Simulation summary

1. tetragonal Ta2W (space group I4/mmm, tetragonal): r²SCAN, from the optical spectrum free-carrier plasma frequency ωp 7.03 eV
2. monoclinic SrZr4Te8 (space group C2/m, monoclinic): r²SCAN+rVV10, from the optical spectrum free-carrier plasma frequency ωp 2.55 eV
3. Sc2N (space group I41/amd): r²SCAN, from the optical spectrum free-carrier plasma frequency ωp 2.34 eV
4. ZnIn5O8 (space group F-43m): r²SCAN, from the optical spectrum free-carrier plasma frequency ωp 3.04 eV
5. monoclinic La3SnTe2 (space group C2/c, monoclinic): r²SCAN, from the optical spectrum free-carrier plasma frequency ωp 3.10 eV
6. hexagonal AlTi2V2N3 (space group P63/mmc, hexagonal), wavelength: 633, thickness: 10: PBEsol, from the optical spectrum free-carrier plasma frequency ωp 2.98 eV
7. cubic NaB6 (space group Pm-3m, cubic), wavelength: 1240, thickness: 10: r²SCAN, from the optical spectrum free-carrier plasma frequency ωp 4.98 eV
8. cubic NdMgNi4 (space group F-43m, cubic): r²SCAN, from the optical spectrum free-carrier plasma frequency ωp 3.34 eV
9. tetragonal La2Pt4AlSi3 (space group P-4m2, tetragonal): r²SCAN, from the optical spectrum free-carrier plasma frequency ωp 4.31 eV
10. tetragonal LaC (space group I4/mmm, tetragonal): r²SCAN, from the optical spectrum free-carrier plasma frequency ωp 5.01 eV
11. hexagonal Ta5Ge3B (space group P63/mcm, hexagonal): r²SCAN+rVV10, from the optical spectrum free-carrier plasma frequency ωp 3.75 eV
12. La3Hg13 (space group Amm2): r²SCAN, from the optical spectrum free-carrier plasma frequency ωp 3.28 eV
13. tetragonal MnCo5Ga6 (space group P4/mmm, tetragonal): r²SCAN, from the optical spectrum free-carrier plasma frequency ωp 4.13 eV
14. cubic ZrCu4In (space group F-43m, cubic): r²SCAN+rVV10, from the optical spectrum free-carrier plasma frequency ωp 3.82 eV
15. ZrRhCu (space group Cmcm), wavelength: 633, thickness: 10: PBEsol, from the optical spectrum free-carrier plasma frequency ωp 3.97 eV
16. monoclinic ScHf2N3 (space group C2/m, monoclinic): r²SCAN+rVV10, from the optical spectrum free-carrier plasma frequency ωp 7.01 eV
17. NiAs-type ScTe (space group P63/mmc, hexagonal): r²SCAN+rVV10, from the optical spectrum free-carrier plasma frequency ωp 3.19 eV
18. monoclinic Ti4CO5 (space group C2/m, monoclinic), wavelength: 633, thickness: 10: PBEsol, from the optical spectrum free-carrier plasma frequency ωp 2.57 eV
19. orthorhombic YAlC (space group Cmcm, orthorhombic), wavelength: 1550, thickness: 10: r²SCAN, from the optical spectrum free-carrier plasma frequency ωp 2.75 eV
20. cubic Fe5Co3 (space group Im-3m, cubic): r²SCAN, from the optical spectrum free-carrier plasma frequency ωp 6.08 eV
21. monoclinic Zr2SiSb3 (space group P21/m, monoclinic): r²SCAN, from the optical spectrum free-carrier plasma frequency ωp 3.00 eV
22. tetragonal Na8Cd (space group I4/mmm, tetragonal): r²SCAN+rVV10, from the optical spectrum free-carrier plasma frequency ωp 4.47 eV
23. monoclinic Sc5SbTe5 (space group C2/m, monoclinic): r²SCAN+rVV10, from the optical spectrum free-carrier plasma frequency ωp 3.13 eV
24. Y4Pd3Ga16 (space group P4/mmm), wavelength: 633, thickness: 10: PBEsol, from the optical spectrum free-carrier plasma frequency ωp 3.63 eV